DFT results

Within GGA-PBEsol, BaNiRuGe<sub>2</sub> in #119 is found to have a density of states within about 0.4 eV of the Fermi level of 0.409 states/eV per atom.
Au<sub>2</sub>Al in #62 was studied in r2SCAN+SOC, where its density of states within about 0.4 eV of the Fermi level equals 0.199 states/eV per atom.
TaTi in #164 (4 + 4 superlattice) was studied in vdW-DF-C09, where its density of states within about 0.4 eV of the Fermi level equals 1.326 states/eV per atom.
Ti2FeRh in Fm-3m was studied in r²SCAN, where its density of states within about 0.4 eV of the Fermi level equals 0.659 states/eV per atom, its spin polarisation near the Fermi level equals 32.25 % and its largest spin moment on one atom equals 1.643 μB.
Within r²SCAN, Co<sub>2</sub>HfSi<sub>2</sub> in #139 is found to have a density of states within about 0.4 eV of the Fermi level of 0.481 states/eV per atom.
Ag<sub>4</sub>Au<sub>2</sub>InSn in #156 (2 + 2 superlattice) was studied in TPSS, where its density of states within about 0.4 eV of the Fermi level equals 0.314 states/eV per atom.
Within HSE06, BiInAs₂ in R3m is found to have a density of states within about 0.4 eV of the Fermi level of 0.373 states/eV per atom.
Within LAK, PdRu in #164 (2 + 2 superlattice) is found to have a density of states within about 0.4 eV of the Fermi level of 1.083 states/eV per atom.
Within r²SCAN, Ni<sub>2</sub>Ga<sub>2</sub>Al in #164 is found to have a density of states within about 0.4 eV of the Fermi level of 0.259 states/eV per atom.
Y<sub>2</sub>Si<sub>3</sub>Ge<sub>3</sub> in #38 (1 + 1 superlattice) was studied in AM05, where its density of states within about 0.4 eV of the Fermi level equals 0.331 states/eV per atom.
Mo<sub>4</sub>Co<sub>2</sub>CuNi in #25 (1 + 1 superlattice) was studied in r2SCAN+rVV10, where its density of states within about 0.4 eV of the Fermi level equals 0.773 states/eV per atom.
Within TM, L21 FeCo<sub>2</sub>Ge is found to have a density of states within about 0.4 eV of the Fermi level of 0.820 states/eV per atom, a spin polarisation near the Fermi level of -58.68 % and a largest spin moment on one atom of 2.949 μB.
Within AM05, BaSrZn<sub>2</sub>Si<sub>2</sub> in #99 is found to have a density of states within about 0.4 eV of the Fermi level of 0.180 states/eV per atom.
CaPt<sub>2</sub>BiSb in #11 was studied in LDA, where its density of states within about 0.4 eV of the Fermi level equals 0.466 states/eV per atom.
Within LDA+SOC, cubic Laves phase HfCr<sub>2</sub> is found to have a density of states within about 0.4 eV of the Fermi level of 0.754 states/eV per atom.
Within r²SCAN, Cu<sub>3</sub>Ni<sub>3</sub>Sn<sub>2</sub> in #164 (2 + 2 superlattice) is found to have a density of states within about 0.4 eV of the Fermi level of 0.497 states/eV per atom.
Within r²SCAN, Nb2AlGa in P2/c (2 + 2 superlattice) is found to have a density of states within about 0.4 eV of the Fermi level of 0.337 states/eV per atom.
Within SOGGA, CuNi in #187 (3 + 3 superlattice) is found to have a density of states within about 0.4 eV of the Fermi level of 1.011 states/eV per atom, a spin polarisation near the Fermi level of -50.75 % and a largest spin moment on one atom of 0.656 μB.
NbWIr<sub>6</sub> in #187 (1 + 1 superlattice) was studied in rSCAN, where its density of states within about 0.4 eV of the Fermi level equals 0.460 states/eV per atom.
Within HSE06, SrLiIn<sub>2</sub>Sn in #107 is found to have a density of states within about 0.4 eV of the Fermi level of 0.167 states/eV per atom.
Within HSE06, MnFe<sub>3</sub>PdNi in #6 is found to have a density of states within about 0.4 eV of the Fermi level of 0.343 states/eV per atom, a spin polarisation near the Fermi level of -41.50 % and a largest spin moment on one atom of 3.738 μB.
Pt2Mo-type VNi2 in Immm was studied in r2SCAN+rVV10, where its density of states within about 0.4 eV of the Fermi level equals 0.803 states/eV per atom.
SrLaRh in #63 was studied in AM05, where its density of states within about 0.4 eV of the Fermi level equals 0.721 states/eV per atom.
Within optB86b-vdW, CrB-type yttrium monosilicide is found to have a density of states within about 0.4 eV of the Fermi level of 0.553 states/eV per atom.